Q: What does optB88-vdW//rev-vdW-DF2 give for splitting of RhCl(PF3)* into RhCl* and PF3* on the (111) face of rhodium with preadsorbed nitrogen at 6.0 × 10¹⁴ cm⁻² (1.01 nm² of surface per periodic cell) (remark: this method puts whole depositions too far uphill; the layer rearranges into a lower form than its reference; the layer has a lower arrangement that the search missed)?
A: The surface reaction energy ΔE, each adsorbate in its own cell is -0.09 eV.

Task: estimate the harmonic transition-state theory on rev-vdW-DF2 result for the reaction Ru(dmbd)(CO)3* → Ru(CO)3* + dmbd* on Ru(10-15) (dmbd: 2,3-dimethylbutadiene) (remark: this method missed its lab check on barriers; the path may rise further; it probably has a faster way to split; only an estimate, as no saddle converged).
Answer: log10(k_1/s⁻¹), forward step, T = 200 °C 4.6, log10(k_1/s⁻¹), forward step, T = 300 °C 6.2, log10(k_1/s⁻¹), forward step, T = 400 °C 7.4, log10(k_rev/s⁻¹) at 300 °C, per site at unit coverages -11.2 and log10 of the reactive sticking coefficient at 300 °C 0.0

Task: estimate the harmonic transition-state theory on rev-vdW-DF2 result for the dissociation of adsorbed HCOOH into adsorbed CHOH and O on Cl-precovered Mo(110) (5.3 Cl atoms per nm²) (1.12 nm² of surface per periodic cell) (remark: this method missed its lab check on clean surfaces' barriers; the barrier may be too high, as the path starts above the reactants' lowest state; the layer rearranges into a higher form than its reference, and a lower one may exist; any barrier to entering the layer is left out).
Answer: common logarithm of the reaction probability per surface collision from the gas phase at 300 °C, layer blocking not included 0.0

Task: estimate the transition-state theory on HSE06-D3(BJ)//r²SCAN+rVV10 result for the reaction O-H* + HfCl4 → O-HfCl3* + HCl at a full inhibitor layer of 3-hexyne (bound by hexyne + H* → C6H11*; 2.8 per nm²), less one molecule per cell, on Cu2O(100) with 5.6×10¹⁴ cm⁻² bridging OH (copper native oxide model) (1.43 nm² periodic slab, gas held at 10 Pa) (remark: not checked against measurements; an unconfirmed saddle; other bonds change too; with estimated vibrations).
Answer: log10 of the rate constant of the reverse reaction in s⁻¹ at 250 °C 11.8 and log10 of the probability of reaction per gas-surface collision at 250 °C 0.0

Q: What does DFT (r2SCAN) give for an O atom (bonded to 1 In, 1 Ga and 2 Zn; 3.95 Å from the defect) at an O vacancy holding one H (charge +1; as H on metal; the missing O was bonded to 1 In, 1 Ga and 2 Zn; nearest metals Ga at 1.9 Å, Zn at 2.3 Å, Zn at 2.4 Å, In at 2.5 Å and Zn at 3.2 Å) in a-InGaZnO4 (remark: such values missed their lab check; a learned potential made the glass; the sign means little, as η is near 1)?
A: The C_Q(¹⁷O) is 3.13 MHz and the quadrupolar asymmetry parameter η_Q is 0.90.

Task: estimate the ωB97M-V//ωB97X-D3(BJ) result for the gas-phase dissociation Si(SiMe3)F2⁺ → Si(SiMe3)F + F⁺ (remark: not checked against measurements).
Answer: dissociation energy at 0 K 16.31 eV

Q: What does RPBE + dilute-defect thermodynamics with r²SCAN vibrations give for a Si monovacancy (V_Si) in calcium monosilicide in Cmcm (remark: the same calculation in r2SCAN missed its lab check on diffusion in compounds)?
A: The log₁₀ of the thermal-equilibrium defect concentration per lattice site at 400 °C at exact stoichiometry is -8.7, the base-10 logarithm of the equilibrium number of defects per lattice site at 400 °C in off-stoichiometric material with 0.2 at.% excess calcium is -2.4 and the base-10 logarithm of the equilibrium number of defects per lattice site at 400 °C in off-stoichiometric material with 0.2 at.% excess silicon is -13.8.

Task: estimate the ωB97M-V//r²SCAN+rVV10 result for the reaction [C5H9O2]* + HfCp(NMe2)3 → NMe2* + [C5H9O2]Hf(C5H5)(NMe2)2 (HfCp(NMe2)3 = (cyclopentadienyl)tris(dimethylamido)hafnium) at a full inhibitor layer of pivalic acid (bound by tBuCOOH + OH* → C5H9O2* + H2O; 2.8 per nm²) on amorphous SiO2 with 4.1 OH per nm² (1.45 nm² cell) (remark: not checked against measurements; a spectator ligand has slipped on or left its metal; one patch of a glass that a learned potential made; the slab has a lower form).
Answer: E_TS − E(separated reactants) 1.26 eV and barrier height measured from the adsorbed state 2.33 eV